polar orthorhombic HfO2 [Pca2_1, no. 29], O monovacancy complexed with Zr at the Hf position (V_O–Zr_Hf), charge +1, spin 1/2, on the O site with 3 Hf at a mean 2.10 Å, about C1 symmetry, nucleus: O with 3 Hf at 2.05 to 2.14 Å, 3.2 Å from the atom with the most spin | r2SCAN on HSE06 geometries (remark: the electron may be partly the host's own; in a test radical the isotropic part was over 25% off the all-electron value) | ¹⁷O hyperfine coupling (A_xx + A_yy + A_zz)/3: -14.2 MHz | ¹⁷O anisotropic HFCC A_aniso (A∥ = A_iso + 2A_aniso): -4.17 MHz
β-Ga2O3, S at the O position complexed with Mg at the Ga position (S_O–Mg_Ga), charge 0, spin 1/2, on the O site with 3 Ga at a mean 1.91 Å and the Ga site with 6 O at a mean 2.00 Å, about C1 symmetry, nucleus: O with 3 Ga at 1.86 to 2.03 Å and 1 Mg at 2.14 Å, 2.98 Å from the atom with the most spin | DFT-HSE06 (remark: this charge is never the stable one) | ¹⁷O hyperfine coupling (A_xx + A_yy + A_zz)/3: -8.54 MHz | ¹⁷O anisotropic HFCC A_aniso (A∥ = A_iso + 2A_aniso): -3.22 MHz | spin density integrated over the atom's Voronoi cell: 0.018 electrons | local s-channel spin population (PAW-sphere projection): 0.001 electrons | integrated p spin density inside the atomic PAW sphere: 0.015 electrons
α-Al2O3 [R-3c], Hf on Al's site next to a vacancy of Al, charge -1, spin 1/2, about C1 symmetry, nucleus: O with 4 Al at 1.86 to 2.02 Å, 2.5 Å from the atom with the most spin | DFT-HSE06 | ¹⁷O hyperfine coupling (A_xx + A_yy + A_zz)/3: -15.9 MHz | ¹⁷O anisotropic HFCC A_aniso (A∥ = A_iso + 2A_aniso): -18.0 MHz | spin density integrated over the atom's Voronoi cell: 0.101 electrons | local s-channel spin population (PAW-sphere projection): 0.003 electrons | integrated p spin density inside the atomic PAW sphere: 0.090 electrons
baddeleyite (ZrO2), Y at the Zr position complexed with Ta at the Zr position (Y_Zr–Ta_Zr), charge -1, spin 1/2, about C1 symmetry, nucleus: O with 1 Zr at 2.01 Å, 1 Ta at 2.03 Å and 1 Y at 2.29 Å, 2.03 Å from the atom with the most spin | DFT-HSE06 | ¹⁷O hyperfine coupling (A_xx + A_yy + A_zz)/3: 5.26 MHz | ¹⁷O anisotropic HFCC A_aniso (A∥ = A_iso + 2A_aniso): -2.71 MHz | nuclear quadrupole coupling constant of ¹⁷O: -1.81 MHz | η: 0.69 | spin density integrated over the atom's Voronoi cell: 0.033 electrons | local s-channel spin population (PAW-sphere projection): -0.001 electrons
rutile GeO2 [P42/mnm], As on Ge's site next to a vacancy of O, charge 0, spin 1/2, about Cs symmetry, nucleus: O with 2 Ge at 1.83 to 1.92 Å and 1 As at 1.97 Å, 1.92 Å from the atom with the most spin | r2SCAN on HSE06 geometries (remark: this charge is never the stable one; in a test radical the isotropic part was over 25% off the all-electron value) | ¹⁷O hyperfine coupling (A_xx + A_yy + A_zz)/3: -28.2 MHz | ¹⁷O anisotropic HFCC A_aniso (A∥ = A_iso + 2A_aniso): -14.7 MHz
InGaZnO4 [P2/m, no. 10], W at the In position complexed with N at the O position (W_In–N_O), Ga and Zn ordered in rows, charge +1, spin 1/2, on the In site with 6 O at a mean 2.19 Å and the O site with 1 Ga and 3 In at a mean 2.15 Å, about Cs symmetry, nucleus: O with 1 Ga at 1.96 Å and 3 In at 2.18 to 2.22 Å, 4.09 Å from the atom with the most spin, mean of 2 alike | r2SCAN on HSE06 geometries (remark: sensitive to the k-mesh; in a test radical the isotropic part was over 25% off the all-electron value) | ¹⁷O hyperfine coupling (A_xx + A_yy + A_zz)/3: -10.4 MHz | ¹⁷O anisotropic HFCC A_aniso (A∥ = A_iso + 2A_aniso): -1.37 MHz
ZnO, Ni at the Zn position (Ni_Zn), charge 0, spin 1, about Cs symmetry, nucleus: O with 3 Zn at 1.96 to 1.97 Å and 1 Ni at 1.99 Å, 1.99 Å from the atom with the most spin | PBEsol on HSE06 geometries (remark: rough, as it's sensitive to the k-mesh) | ¹⁷O hyperfine coupling (A_xx + A_yy + A_zz)/3: -12.1 MHz | ¹⁷O anisotropic HFCC A_aniso (A∥ = A_iso + 2A_aniso): -1.74 MHz
alpha-quartz SiO2 [P3221], C on O's site next to interstitial Li, charge 0, spin 1/2, about C1 symmetry, nucleus: O with 2 Si at 1.61 to 1.62 Å, 2.8 Å from the atom with the most spin | DFT-HSE06 | ¹⁷O hyperfine coupling (A_xx + A_yy + A_zz)/3: -3.60 MHz | ¹⁷O anisotropic HFCC A_aniso (A∥ = A_iso + 2A_aniso): -4.89 MHz | nuclear quadrupole coupling constant of ¹⁷O: -5.23 MHz | η: 0.31 | spin density integrated over the atom's Voronoi cell: 0.027 electrons | local s-channel spin population (PAW-sphere projection): 0.001 electrons
MgO, Mg monovacancy complexed with Ti at the Mg position (V_Mg–Ti_Mg), charge -2, spin 1, about C2v symmetry, nucleus: O with 6 Mg at 2.10 to 2.12 Å, 4.76 Å from the atom with the most spin, mean of 4 alike | r2SCAN on HSE06 geometries (remark: in a test radical the isotropic part was over 25% off the all-electron value) | ¹⁷O hyperfine coupling (A_xx + A_yy + A_zz)/3: -0.42 MHz | ¹⁷O anisotropic HFCC A_aniso (A∥ = A_iso + 2A_aniso): -0.12 MHz
ordered Hf0.5Zr0.5O2 [Pc, no. 7], interstitial H atom complexed with W at the Hf position (H_i–W_Hf), polar orthorhombic phase, Hf and Zr in alternate (001) planes, charge 0, spin 1/2, about C1 symmetry, nucleus: O with 1 W at 2.05 Å, 1 H at 2.06 Å, 1 Hf at 2.09 Å and 1 Zr at 2.21 Å, 2.05 Å from the atom with the most spin | PBEsol on HSE06 geometries | ¹⁷O hyperfine coupling (A_xx + A_yy + A_zz)/3: 3.59 MHz | ¹⁷O anisotropic HFCC A_aniso (A∥ = A_iso + 2A_aniso): -6.16 MHz | nuclear quadrupole coupling constant of ¹⁷O: -2.99 MHz | spin density integrated over the atom's Voronoi cell: 0.049 electrons
bixbyite In2O3 [Ia-3, no. 206], Ti at the In position complexed with Mg at the In position (Ti_In–Mg_In), charge +1, spin 1/2, on the In site with 6 O at a mean 2.18 Å and the In site with 6 O at a mean 2.19 Å, about C1 symmetry, nucleus: O with 1 Ti at 1.93 Å, 1 In at 2.36 Å and 1 Mg at 2.48 Å, with the most spin | DD-PBE0 on HSE06 geometries (remark: a lower, rearranged state exists) | ¹⁷O hyperfine coupling (A_xx + A_yy + A_zz)/3: -55.0 MHz | ¹⁷O anisotropic HFCC A_aniso (A∥ = A_iso + 2A_aniso): -99.6 MHz | nuclear quadrupole coupling constant of ¹⁷O: -10.2 MHz | spin density integrated over the atom's Voronoi cell: 0.648 electrons
rutile TiO2 [P42/mnm], Pd on Ti's site, charge +2, spin 1, about Cs symmetry, nucleus: O with 1 Pd at 1.94 Å and 2 Ti at 2.14 to 2.18 Å, with the most spin, mean of 2 alike | DFT-HSE06 (remark: a lower, rearranged state exists) | ¹⁷O hyperfine coupling (A_xx + A_yy + A_zz)/3: -27.5 MHz | ¹⁷O anisotropic HFCC A_aniso (A∥ = A_iso + 2A_aniso): -61.8 MHz | nuclear quadrupole coupling constant of ¹⁷O: -10.9 MHz | η: 0.82 | spin density integrated over the atom's Voronoi cell: 0.831 electrons | local s-channel spin population (PAW-sphere projection): 0.013 electrons